Simulation summary

crystal & space group & system & theory & result \\
\hline
Li$_{2}$MgHgF$_{6}$ & P4/mmm, tetragonal & - & HSE06@PBE & theoretical E$_{g}$^dir 5.635 eV \\
Mg$_{3}$CuTi$_{4}$N$_{8}$ & P1, triclinic & at the lattice parameters of Mg$_{3}$CdTi$_{4}$N$_{8}$ & BLYP & DOS near E$_{F}$ (about ±0.4 eV) 0.324 states/eV per atom \\
Ba6Bi3N2 & I4/mmm & - & DFT-r2SCAN & crystallographic density D$_{x}$ 5.914 g/cm³; mean nearest-neighbour distance 2.911 Å; unit cell dimension a 5.380 Å; c lattice constant 28.69 Å; ⟨d⟩ from the N site to its 5 NNs 2.714 Å \\
InGa3Al4N8 & P3m1 & - & DFT-r2SCAN & V/N 11.4 A^3/atom \\